crystal  space group  case  functional  remark  mean absolute value of the on-site magnetic moments mi [μ_B]  max. abs. site magnetic moment [μ_B]
RuAl  Pm-3m  anti-site disordering, chemical long-range order 0.75 (1 ordered, 0 random), spin-polarized from a ferromagnetic start  r²SCAN on PBEsol geometries  some moments ended antiparallel, which may not be the lowest order; this functional tends to overestimate metals' moments  0.08  1.54